DFT results

The point defect Se$_{S}$ (site 2 of 6) in KP$_2$BiS$_6$ [P2$_1$] (1 out of 24) was studied in r2SCAN+rVV10 (remark: doubtful: it includes the strain energy of another functional's geometry), where its substitution energy equals 0.45 eV.
Within GGA-PBEsol, Al substituting for Ni in PtPdNi2Si2 [P4mm] (1 in 8) is found to have a substitution energy of 1.91 eV.